{"formula": "rhombohedral LiCu3", "sg": "R-3m", "xc": "mBEEF", "electronic DOS in a window of about ±0.4 eV centered on the Fermi energy [states/eV per atom]": 0.276}
{"formula": "cubic LaFeF6", "sg": "Fm-3m", "xc": "PET-OMat-S (machine-learned potential)", "remark": "without LO-TO splitting", "highest optical phonon frequency at Γ [1/cm]": 586}
{"formula": "rhombohedral BiGaSeTe2", "sg": "R-3m", "xc": "rVV10", "average volume per atom [Å^3/atom]": 30.4}
{"formula": "monoclinic Ba2Bi2O2Te3", "sg": "C2/m", "xc": "HSE12s", "average volume per atom [Å^3/atom]": 30.6}
{"formula": "tetragonal MgIn2Se4", "sg": "I-42m", "xc": "AM05", "remark": "doubtful: it includes the strain energy of another functional's geometry", "E_f [eV atom⁻¹]": -0.71}
{"formula": "orthorhombic Cs2Ag2TiTe4", "sg": "C222", "xc": "GGA-PBEsol", "me* [m_e]": 0.72}
{"formula": "tetragonal InGa2Zn", "sg": "P4/mmm", "xc": "HSE06", "remark": "doubtful: it relaxed to a cell whose proportions differ from the given one's by over 8%", "electronic DOS in a window of about ±0.2 eV centered on the Fermi energy [states/eV per atom]": 0.317, "mean magnitude of the group velocity on the Fermi surface [10⁵ m/s]": 13.56, "single-crystal elastic constant C11 [GPa]": 56.89, "single-crystal elastic constant C12 [GPa]": 44.85, "single-crystal elastic constant C13 [GPa]": 44.59, "single-crystal elastic constant C33 [GPa]": 53.99}
{"formula": "rhombohedral ordered Ba0.5Sr0.5HfO3", "sg": "R3", "case": "at 5 GPa", "xc": "GGA-PBEsol", "static k value": 12.6}